First-principles data

## TiHf2S3Se3 (R3)
CAM-B3LYP results
photon energy at which the absorption coefficient reaches 10 μm⁻¹: 4.061 eV
spectral reflectance at 589 nm: 21.68 %
n at 589 nm: 2.743
extinction coefficient at 589 nm: 0.000
n at 193 nm: 2.538
extinction coefficient at 193 nm: 1.221

## TiZrS4 (C2/c)
rev-vdW-DF2 results
photon energy at which the absorption coefficient reaches 10 μm⁻¹: 1.056 eV
spectral reflectance at 589 nm: 48.30 %
n at 589 nm: 2.744
extinction coefficient at 589 nm: 2.686
n at 193 nm: 1.666
extinction coefficient at 193 nm: 1.837

## copper silver titanium telluride Cu3AgTiTe4 (I222)
DFT (r2SCAN) results
photon energy at which the absorption coefficient reaches 10 μm⁻¹: 1.461 eV
spectral reflectance at 589 nm: 45.38 %
n at 589 nm: 3.689
extinction coefficient at 589 nm: 2.243
n at 193 nm: 1.885
extinction coefficient at 193 nm: 1.796

## GaAl3Mg2Ge2N8 (Cm)
DFT-PBEsol results
photon energy at which the absorption coefficient reaches 10 μm⁻¹: 3.750 eV
spectral reflectance at 589 nm: 17.52 %
n at 589 nm: 2.436
extinction coefficient at 589 nm: 0.091
n at 193 nm: 2.795
extinction coefficient at 193 nm: 1.320

## sodium lanthanum rhenium nitride Na2LaReN4 (C2)
r2SCAN0 results
photon energy at which the absorption coefficient reaches 10 μm⁻¹: 3.958 eV
spectral reflectance at 589 nm: 16.55 %
n at 589 nm: 2.372
extinction coefficient at 589 nm: 0.000
n at 193 nm: 2.038
extinction coefficient at 193 nm: 1.102

## Cs2Rb2RhO4 (Cm)
M06-SX results
photon energy at which the absorption coefficient reaches 10 μm⁻¹: 3.646 eV
spectral reflectance at 589 nm: 11.00 %
n at 589 nm: 1.992
extinction coefficient at 589 nm: 0.000
n at 193 nm: 1.970
extinction coefficient at 193 nm: 0.267

## zirconium molybdenum tungsten oxide ZrMoWO8 (Cm)
rSCAN results
photon energy at which the absorption coefficient reaches 10 μm⁻¹: 3.662 eV
spectral reflectance at 589 nm: 13.89 %
n at 589 nm: 2.188
extinction coefficient at 589 nm: 0.000
n at 193 nm: 2.045
extinction coefficient at 193 nm: 0.912

## V2AuCuAg4Te8 (I-4m2)
DFT (r2SCAN) results
photon energy at which the absorption coefficient reaches 10 μm⁻¹: 1.327 eV
spectral reflectance at 589 nm: 32.87 %
n at 589 nm: 2.658
extinction coefficient at 589 nm: 1.567
n at 193 nm: 1.957
extinction coefficient at 193 nm: 1.644

## β-moly disilicide
DFT (r2SCAN) results
photon energy at which the absorption coefficient reaches 10 μm⁻¹: 1.333 eV
spectral reflectance at 589 nm: 54.89 %
n at 589 nm: 5.398
n at 193 nm: 2.533
extinction coefficient at 193 nm: 3.644
expt.: MoSi2 (C11b, I4/mmm): refractive index 2.991 (single crystal, at 400 nm, along c, ellipsometry)

## chalcopyrite copper thiogallate
hybrid DFT (HSE06) results
photon energy at which the absorption coefficient reaches 10 μm⁻¹: 3.302 eV
spectral reflectance at 589 nm: 22.30 %
n at 589 nm: 2.790
extinction coefficient at 589 nm: 0.003
n at 193 nm: 2.783
extinction coefficient at 193 nm: 0.967
expt.: refractive index 2.67 (chalcopyrite)

## beta-tellurium(VI) oxide
DFT-PBEsol results
photon energy at which the absorption coefficient reaches 10 μm⁻¹: 2.431 eV
spectral reflectance at 589 nm: 21.46 %
n at 589 nm: 2.697
extinction coefficient at 589 nm: 0.262
n at 193 nm: 2.000
extinction coefficient at 193 nm: 0.461

## SrNi2F6 (C2/m)
DFT (r2SCAN) results
photon energy at which the absorption coefficient reaches 10 μm⁻¹: 6.354 eV
spectral reflectance at 589 nm: 4.185 %
n at 589 nm: 1.514
extinction coefficient at 589 nm: 0.000
n at 193 nm: 1.911
extinction coefficient at 193 nm: 0.199